Computed values

We ran DFT (PBEsol) on Nb6WC2N5 in P3m1 (+1% biaxial strain in the (0001) plane) and found that its density of states within about 0.4 eV of the Fermi level is 0.301 states/eV per atom, its energy relative to the unstrained cell is 4.697 meV/atom and its mean in-plane stress, positive in tension is 7.081 GPa.
When Zr2SeTe3 in P3m1 (on the lattice of Mo2SeTe3) is calculated with DFT (PBE), the density of states within about 0.4 eV of the Fermi level is 0.868 states/eV per atom.
When Na9Sn4 in Cmcm (+2% biaxial strain in the (001) plane) is calculated with DFT (PBEsol), the density of states within about 0.4 eV of the Fermi level is 0.291 states/eV per atom, the energy relative to the unstrained cell is 3.669 meV/atom and the mean in-plane stress, positive in tension is 1.016 GPa.
When La$_3$Ru$_4$Fe$_4$B$_6$ in Fmm2, #42 is calculated with DFT (PBEsol), the density of states within about 0.4 eV of the Fermi level is 0.754 states/eV per atom, the spin polarisation near the Fermi level is -25.95 % and the largest spin moment on one atom is 1.296 μB.
When Ta$_2$TiC$_3$ in C2/m, #12 is calculated with DFT (PBE), the density of states within about 0.4 eV of the Fermi level is 0.300 states/eV per atom.
We ran WC on LaRu$_4$P$_{12}$ in Im$\bar{3}$, #204 and found that its density of states within about 0.4 eV of the Fermi level is 0.215 states/eV per atom.
We ran DFT (PBEsol) on Au$_5$Ag$_6$Al$_3$ in P3m1, #156 (lattice parameters set to Au$_5$Ag$_6$In$_3$ values) and found that its density of states within about 0.4 eV of the Fermi level is 0.277 states/eV per atom.
When NbW$_3$O$_8$ in Cmmm, #65 is calculated with vdW-DF-cx, the density of states within about 0.4 eV of the Fermi level is 0.323 states/eV per atom.
We ran DFT (r2SCAN) on HfCo$_6$Ge$_4$Si$_2$ in P$\bar{6}$m2, #187 ((11$\bar{2}$0) biaxial strain, ε = +2%) and found that its density of states within about 0.4 eV of the Fermi level is 0.594 states/eV per atom, its energy relative to the unstrained cell is 13.30 meV/atom and its mean in-plane stress, positive in tension is 8.352 GPa.
We ran DFT (PBEsol) on Cr$_3$CN$_2$ in P$\bar{3}$m1, #164 and found that its density of states within about 0.4 eV of the Fermi level is 0.898 states/eV per atom, its spin polarisation near the Fermi level is 43.38 % and its largest spin moment on one atom is 1.894 μB.
When Fe$_3$TlTe$_3$ in P6$_3$/m, #176 is calculated with DFT (r2SCAN), the density of states within about 0.4 eV of the Fermi level is 0.644 states/eV per atom, the spin polarisation near the Fermi level is 3.80 % and the largest spin moment on one atom is 2.463 μB.
When pyrite-type FeTe$_2$ in Pa$\bar{3}$, #205 is calculated with DFT (PBE) (remark: doubtful), the density of states within about 0.4 eV of the Fermi level is 0.321 states/eV per atom.
We ran DFT (PBEsol) on beta-Ag$_2$Te and found that its density of states within about 0.4 eV of the Fermi level is 0.140 states/eV per atom.
We ran revPBE on Ta$_5$P$_6$ in P6$_3$/mcm, #193 and found that its density of states within about 0.4 eV of the Fermi level is 0.416 states/eV per atom.
When Mo$_6$LiS$_8$ in R$\bar{3}$, #148 is calculated with DFT-LDA (remark: doubtful), the density of states within about 0.4 eV of the Fermi level is 0.476 states/eV per atom.
When Hf$_2$ZrCN$_2$ in C2/m, #12 (Immm ordering) is calculated with DFT (PBEsol), the density of states within about 0.4 eV of the Fermi level is 0.259 states/eV per atom and the energy relative to the Imm2 order is 0.983 meV/atom.
When HfTi$_2$NbO$_8$ in Cmmm, #65 (lattice parameters set to HfTi$_2$VO$_8$ values) is calculated with DFT (PBE) (remark: doubtful), the density of states within about 0.4 eV of the Fermi level is 0.349 states/eV per atom.
We ran DFT (PBE) on Hf$_5$NbCN$_5$ in P3m1, #156 (4 GPa) and found that its density of states within about 0.4 eV of the Fermi level is 0.298 states/eV per atom.
When Pd3As in I-4 (on the lattice of Pd3P) is calculated with DFT-LDA, the density of states within about 0.4 eV of the Fermi level is 0.386 states/eV per atom.
When ordered PtS$_{0.75}$Se$_{1.25}$ in P3m1, #156 ((0001) biaxial strain, ε = +2.4%) is calculated with TPSS, the density of states within about 0.4 eV of the Fermi level is 0.233 states/eV per atom.
We ran DFT (PBEsol) on ordered TiTa$_{0.5}$Nb$_{0.5}$Al$_6$ in Pmmm, #47 and found that its density of states within about 0.4 eV of the Fermi level is 0.307 states/eV per atom.
We ran DFT (r2SCAN) on C14 ZrOs$_2$ ((0001) biaxial strain, ε = +1.2%) and found that its density of states within about 0.4 eV of the Fermi level is 0.885 states/eV per atom, its energy relative to the unstrained cell is 6.730 meV/atom and its mean in-plane stress, positive in tension is 5.100 GPa.
We ran optB86b-vdW on Ti$_3$TaSi$_8$ in C222, #21 and found that its density of states within about 0.4 eV of the Fermi level is 0.288 states/eV per atom.
We ran DFT (PBE) on AuAg$_9$InSn in P4mm, #99 (+2% [001] uniaxial strain, lateral dimensions fixed) and found that its density of states within about 0.4 eV of the Fermi level is 0.303 states/eV per atom, its energy relative to the unstrained cell is 2.881 meV/atom and its uniaxial stress, positive in tension is 2.046 GPa.